crystal, space group, system, method, remark, result
amorphous oxide of Ga and Zn in the atomic ratio 1:1, -, "Ga atom (bonded to 4 O; 2.02 Å from the defect) at an O vacancy holding one H (charge +1; as H on metal; the missing O was bonded to 2 Ga and 1 Zn; nearest metals Ga at 1.6 Å, Ga at 2.0 Å, Zn at 2.5 Å, Zn at 3.1 Å and Zn at 3.3 Å)", r2SCAN meta-GGA, such values missed their lab check; a learned potential made the glass, ⁷¹Ga quadrupole coupling C_Q (eQV_zz/h) 32.3 MHz; asymmetry parameter of the nuclear quadrupole interaction 0.60
α-cristobalite SiO2(101) with 4.9 single silanols per nm², -, "reaction O-H* + Si(OEt)4 + H2O → O-Si(OEt)3* + EtOH + H2O (first ligand exchange), 1.63 nm² cell", transition-state theory on HSE06-D3(BJ)//r2SCAN+rVV10 with a ωB97M-V cluster correction, r2SCAN+rVV10 missed its lab check on barriers; a higher saddle may lie on the way, log10 of the first-order rate constant in s⁻¹ for barrier crossing from the adsorbed state at 100 °C -5.4; log10 of the first-order rate constant in s⁻¹ for barrier crossing from the adsorbed state at 200 °C -1.8; log10 of the first-order rate constant in s⁻¹ for barrier crossing from the adsorbed state at 300 °C 0.5; log10 of the first-order rate constant in s⁻¹ for barrier crossing from the adsorbed state at 400 °C 2.1
gaseous SiH(NH2)2, -, name: diamidohydridosilicon, G0W0@ωB97X-D3(BJ)//ωB97X-D3(BJ), not checked against measurements, "EB of occupied level 13 (numbered from the HOMO, degenerate levels grouped) 27.1 eV"
the transition state of the gas-phase oxidative addition Ir(acac) + CH4 → IrH(acac)(CH3), -, "singlet path, step 2 of 2; acac: acetylacetonate", ωB97X-D3(BJ), -, distance between the C and H atoms whose bond is broken in the reaction 1.33 Å; bond order (Mayer) of the C–H bond broken on going from reactants to products 0.46; Ir–C separation for the bond created by the reaction 2.20 Å; Ir-C MBO (bond formed on reaction) 0.57; Ir–H separation for the bond created by the reaction 1.62 Å; Ir-H MBO (bond formed on reaction) 0.57
amorphous Hf2Si2O5N2, -, "reaction Si-N + HBr → Si-Br + H-N of one molecule with one Si-N bond, at one 1.75 Å bond picked for a low transition state and as typical, with the attacked Si bonded to 2 O and 2 N, and the leaving N to 3 Si at angles of 110° and 120° to the bond, at the transition state", r2SCAN+rVV10, a learned potential made the glass; other bonds change too; the attacked bond doesn't fully break; a higher saddle may lie on the way, Bader atomic charge Q of the attacked silicon centre 3.15 e; Bader effective charge of the departing N atom -2.17 e; Bader charge of the bromine from the molecule -0.40 e; net Bader charge on the transferring H 0.34 e
cubic diamond (C), -, "substitutional gold (Au_C), net spin 2 μB at charge -1 and 1 μB at charge -2", DD-r2SCAN, -, (2-/-) defect level above the top of the valence band 4.80 eV; (2-/-) defect level below the bottom of the conduction band 0.79 eV
Al on Si's site with added H near the interface of nitrided SiO2 on the polar faces of 4H-SiC, -, "5.8 Å into the 4H-SiC from interface 1, the Si face, (0001), of 4H-SiC against nitrided SiO2", r2SCAN meta-GGA, one site in one model; not checked against measurements, "passivation energy (negative if exothermic) relative to molecular H₂, for EF at the 4H-SiC mid-gap 1.20 eV"
In_Si in free-standing monolayer WSi₂N₄, -, -, HSE06 hybrid DFT, "such sites, shapes and spins missed their lab check", "total magnetic moment (spin only) in charge state -1 0.0 Bohr magnetons; In–N bond length to the nearest neighbor (q = -1) 2.02 Å; net atomic charge of In from Bader analysis, charge state -1 1.67 e; total magnetic moment (spin only) in charge state -2 1 Bohr magnetons; In–N bond length to the nearest neighbor (q = -2) 2.13 Å; net atomic charge of In from Bader analysis, charge state -2 1.16 e"
clean W(110) surface, -, "band of the symmetric W-F stretch of F bonded to two W (mixed with the W-F stretch of F bonded to Mo and W; one mode per cell) at the reacting site after the step MoF6 → MoF5* + F*, 1.1 nm² cell", rev-vdW-DF2, the product may have lower forms, bond length averaged over the stretching bonds 2.129 Å
gas-phase insertion reaction of SiF₂ with HfI₄ giving Hf(SiF₂I)I₃, -, -, collision-limit rate theory on ωB97M-V//ωB97X-D3(BJ), "this method missed its lab check on rates; no saddle was found, and the real rate may be far lower; may be far slower at low pressure; the bond is only partly broken in the product", log10 of the upper-bound bimolecular rate constant in cm³/(molecule·s) at 100 °C (high-pressure limit) -10.2; log10 of the upper-bound bimolecular rate constant in cm³/(molecule·s) at 200 °C (high-pressure limit) -10.8; log10 of the upper-bound bimolecular rate constant in cm³/(molecule·s) at 300 °C (high-pressure limit) -11.3; log10 of the upper-bound bimolecular rate constant in cm³/(molecule·s) at 400 °C (high-pressure limit) -11.6
dissociation of adsorbed Zn(C₂H₅) into adsorbed Zn and C₂H₅ on the Pt(111) surface, -, -, harmonic transition-state theory on r2SCAN+rVV10//rev-vdW-DF2, "the same calculation in rev-vdW-DF2 missed its lab check on barriers; no saddle, as the path falls straight to the products", "log10(kf/s⁻¹) at 200 °C 10.8; log10(kf/s⁻¹) at 300 °C 10.9; log10(kf/s⁻¹) at 400 °C 10.9; common logarithm of the rate constant of the back reaction in s⁻¹ per site, at 300 °C and unit coverages 8.3"
AlN, -, "zinc-zinc pair (Zn_Al–Zn_Al), charge 0, spin 1, about Cs symmetry, nucleus: Zn with 4 N at 1.94 to 2.30 Å, part of the defect, 1.98 Å from the atom with the most spin", HSE06 hybrid DFT, sensitive to the k-mesh; the isotropic part lacks core polarization, smallest-magnitude principal value of the ⁶⁷Zn hyperfine tensor -21.3 MHz; intermediate-magnitude principal value of the ⁶⁷Zn hyperfine tensor -32.8 MHz; ⁶⁷Zn principal hyperfine coupling constant (largest in magnitude) -33.0 MHz
interstitial H near the interface of SiO2 on Si(001) (model 3), -, "1.3 Å into the amorphous SiO2 from interface 1, bonded to 1 Si at charge +1, bonded to 1 Si at charge -1", TASK, "one site in one model; one charge is only metastable; its rebonding leaves an atom further out short of a bond; the H stays a proton, with its electrons on the stack's own atoms; the same calculation in HSE06 missed its lab check", (+1/0) charge transition level above the Si VBM 1.35 eV
Si₀.₅Ge₀.₅(100)-2×1 with 1 ML of Cl (one on every dimer atom), -, "surface Si atom (bonded to Cl, Si and Ge, and to 2 F of the adsorbate; 1.7 Å below the adsorbate-free surface's top heavy atom) beside reacted XeF2 (split into Xe (with no bond to the surface), F (on Ge and Si) and F (on Si)), coverage 0.82 per nm²", r2SCAN on r2SCAN+rVV10 geometries, one random arrangement of the alloy; other products may be lower, Si Bader charge (ground state) 2.08 e; q_Bader(Si) with the core hole (hole charge included) 1.36 e
"the aqueous cleavage of the In-O bond of In(OH)2(H2O)-OGa(OH)2(H2O) (a cluster model of an oxide of In, Ga, Zn or Sn, such as IGZO or ITO) by HCl", -, "3 further explicit waters, etchant at 1 mol/L, its parts already together, a path on which the metal first binds the new group", PBE0-D3(BJ)/SMD//B3LYP-D4, "this method missed its lab check; includes the metal's uptake of water; the metal may hold too few waters; forms with a further bridge, which can be much lower, were left out", "ΔG_TS1 relative to the sum of the isolated reactants (In–Cl bond making, T = 25 °C) -54.9 kJ/mol; relative free energy of the product complex (PC) at 25 °C, with the sum of the isolated reactants set to zero -82.2 kJ/mol"
Ru(0001) with adsorbed Ru(CO)₅, -, -, r2SCAN+rVV10//rev-vdW-DF2, "the same calculation in rev-vdW-DF2 missed its lab check on binding energies; a ligand is bound by another atom than usual; some starts fell apart, so it may be short-lived", harmonic Gibbs free energy of adsorption at 10 Pa and 200 °C -3.82 eV; harmonic Gibbs free energy of adsorption at 10 Pa and 300 °C -3.50 eV; harmonic Gibbs free energy of adsorption at 10 Pa and 400 °C -3.19 eV
"freestanding (001)-oriented film of GeO₂ in the α-PbO₂ structure (Pbcn, 6 cation layers thick)", -, "indexed on a 4.3 × 5.3 × 4.8 Å cell, 2×1 cell, with 2 H2O taken up on each face per 46 Å² cell", r2SCAN+rVV10, not checked against measurements; sensitive to the arrangement of H, "magnitude of the vacuum-level step across the film 0.00 eV; ionization energy shift with respect to the bare film (referenced to the bulk band edge, average of both faces) -1.46 eV"
"H-saturated Si(100)-2×1 (two H per dimer, one on each Si)", -, "band of the C-C stretch of CH3 bonded to C (mixed with the rock of CH3 bonded to C; the 2nd highest in wavenumber of 3 such; one mode per cell) at the reacting site after the step Si-H* + Mo(NtBu)2(NMe2)2 → Si-Mo(NtBu)2(NMe2)* + HNMe2, 1.2 nm² cell", DFT (PBEsol), not checked against measurements; the product may have lower forms, infrared intensity per cell for polarization perpendicular to the surface 0.2 km/mol
MgF₂(110) slab, -, "ligand transfer F* + SiHCl(CH3)2 → H* + SiFCl(CH3)2, which hands H to a top Mg atom (originally bonded to 5 F), 1.58 nm² cell", HSE06-D3(BJ)//r2SCAN+rVV10, not checked against measurements; the ligand ends on another atom, ΔEr from isolated reactants to desorbed products 0.93 eV; ΔE_des of the gaseous product 0.37 eV
"Ge(100)-(2×1), with one H on each dimer atom", -, "etch step (*Ge)GeF3 + HF(g) + NH3(g) → *GeH + GeF4(g) + NH3(g) (HF breaking the last Ge-Ge back bond, with NH3 as the proton's relay; once the site has reacted with 2 HF), 1.28 nm² cell", r2SCAN+rVV10, may include the relief of strain in an etched pit, "dipole moment change Δμz per cell (z pointing out of the surface, after minus before the step, any volatile product removed) 0.38 e Å"
Al₇BN₈, Cm, "gadolinium-on-boron substitution (Gd_B), an ordered alloy, with the pure elements as reservoirs", rev-vdW-DF2 with HSE06 band edges, not converged with the cell's size; the guest's 4f shell is frozen; not checked against measurements, defect formation energy at mid-gap -1.27 eV; equilibrium charge state for a mid-gap Fermi level 0.00 e
CHCHCCHCCH* → CHCHCCHCC* + H* on Ir(100), -, -, harmonic transition-state theory on r2SCAN+rVV10//rev-vdW-DF2, the same calculation in rev-vdW-DF2 missed its lab check on barriers, "log10(kf/s⁻¹) at 200 °C 4.7; log10(kf/s⁻¹) at 300 °C 6.2; log10(kf/s⁻¹) at 400 °C 7.3; common logarithm of the rate constant of the back reaction in s⁻¹ per site, at 300 °C and unit coverages 5.5"
BN, F4̄3m, "magnesium in an interstitial position (Mgᵢ), neutral, 1e20 defects/cm³", PBEsol (partly with r2SCAN force constants) + T-matrix and Boltzmann transport, "the same calculation in r2SCAN missed its lab check; from a small supercell, whose images affect the defect strongly", average defect scattering rate of 3 THz phonons from the force-constant difference alone 1.3 ns⁻¹; average defect scattering rate of 4 THz phonons from the force-constant difference alone 4.5 ns⁻¹; average defect scattering rate of 6 THz phonons from the force-constant difference alone 32 ns⁻¹; average defect scattering rate of 8 THz phonons from the force-constant difference alone 160 ns⁻¹; average defect scattering rate of 12 THz phonons from the force-constant difference alone 280 ns⁻¹; average defect scattering rate of 16 THz phonons from the force-constant difference alone 240 ns⁻¹
Y in place of Ti at the head-to-tail 90° domain wall on (101) in tetragonal PbTiO3, -, "charge -1, defect at (0.5, 0.5, 0.5) of the non-polar parent's cell, one defect per 89 Å² of wall", PBEsol on r2SCAN+rVV10 geometries, "not checked against measurements; the periodic cell distorts the wall's potential step; uncorrected for its images' field, which can attract the wall", "binding energy of the defect to the domain wall, positive for attraction 0.116 eV; absolute energy difference between the two domains 0.001 eV"